Computed values

amorphous InGaZnO4, Zn atom (bonded to 6 O; to 4 O without the defect; 3.64 Å from the defect) at interstitial H (charge -1; as H on metal; nearest metals In at 1.8 Å, In at 1.9 Å, Ga at 3.1 Å, Ga at 3.2 Å and Zn at 3.4 Å)
functional: LAK on r2SCAN geometries
remark: such values missed their lab check; a learned potential made the glass; usually not the lowest form at this charge; includes a lasting rearrangement of the glass
electric quadrupole interaction constant C_Q(⁶⁷Zn): -12.4 MHz